DFT results

Compound  Space group  Case  Method  Remark  Calculated energy band gap [eV]  measured
As4O7  P-1  -  rev-vdW-DF2  -  2.61  -
SrAg2Sn3  P6/mmm  -  HSE06 hybrid DFT  -  0.00  -
YAlH<sub>6</sub>  #166  -  DFT (PBEsol)  -  0.00  -
Y<sub>2</sub>Pt<sub>2</sub>Ag  #71  in the unit cell of Y<sub>2</sub>Pt<sub>2</sub>Cu  HSE06 hybrid DFT  -  0.00  -
Sr<sub>2</sub>La<sub>2</sub>NaLiS<sub>2</sub>Se<sub>4</sub>  #38  -  HSE06 hybrid DFT  -  2.64  -
VMo<sub>2</sub>Co<sub>9</sub>  #164  -  r2SCAN meta-GGA  -  0.00  -
rock-salt burnt lime  -  -  DSH  -  6.95  band gap = 6.9 eV (direct, from optical data)
MgY4Se7  Cm  +2% uniaxial strain along [010]  DD-RSH-CAM  -  1.72  -
Ag<sub>3</sub>VS<sub>2</sub>Se<sub>2</sub>  #35  in the unit cell of Na<sub>3</sub>VS<sub>2</sub>Se<sub>2</sub>  HSE06 hybrid DFT  -  1.64  -
Y3InN  Pm-3m  -  HSEsol  -  0.00  -
LiYS<sub>2</sub>  #141  -  AM05  -  1.92  -
TlIrTe<sub>2</sub>  #164  in the unit cell of KIrTe<sub>2</sub>  HISS  -  0.00  -
CaInI<sub>3</sub>  #63  -  HSE12+SOC  -  3.76  -
Zr<sub>2</sub>AuAs<sub>4</sub>  #115  in the unit cell of Zr<sub>2</sub>CuAs<sub>4</sub>  HSE06 hybrid DFT  -  0.00  -
Sn<sub>5</sub>Se<sub>7</sub>  #12  -  DFT (PBEsol)  -  0.00  -
iron monosilicide  #191  in the unit cell of FeGe  r2SCAN+rVV10  -  0.00  unstrained FeSi (B20 (ε), P213): band gap = 0.05 eV
In<sub>5</sub>Cl<sub>2</sub>Br<sub>3</sub>  #12  -  rVV10  -  1.08  -
alpha-gallium mononitride  -  biaxial ε<sub>∥</sub> = +2%, (11-20) plane  DD-r2SCANH  -  3.29  unstrained GaN (hexagonal, P63mc): band gap = 3.4 eV
Al<sub>2</sub>BP<sub>3</sub>  #156  under 4.5 GPa pressure  WC  -  0.78  -
LiSrSb  #194  -  mBJ  -  1.25  -
HfWSSe<sub>3</sub>  #156  -  TM  -  0.00  -
K<sub>2</sub>Mg<sub>3</sub>GeP<sub>4</sub>  #21  -  DD-r2SCANH  -  1.96  -
CaMg  #221  in the unit cell of CaZn  HSE12s  -  0.00  -
Mg<sub>4</sub>STe<sub>3</sub>  #160  -  evGW0@r2SCAN  -  3.45  -
Ti6InGa  P-6m2  -  WC  -  0.00  -
InGa<sub>2</sub>N<sub>3</sub>  #44  biaxial ε<sub>∥</sub> = +1%, (100) plane  r2SCAN meta-GGA  -  0.91  -
Hf<sub>2</sub>TiS<sub>2</sub>Se<sub>4</sub>  #156  biaxial ε<sub>∥</sub> = -1.5%, (0001) plane  HSE06+D3(BJ)  doubtful  0.37  -
ZrNiAuAl  #164  -  DFT (PBEsol)  -  0.00  -
rubidium lithium yttrium chloride RbLi2YCl6  R-3  +1.8% shear strain between [0001] and [1-100]  HSE06 hybrid DFT  -  6.75  -
TaMoPd<sub>2</sub>  #65  -  HSE06 hybrid DFT  -  0.00  -
Rb4HClBr2  P2/m  on the lattice of K4HClBr2  HSE06 hybrid DFT  -  5.00  -
InAlPSb  #160  in the unit cell of GaAlPSb  HSE06 hybrid DFT  -  0.28  -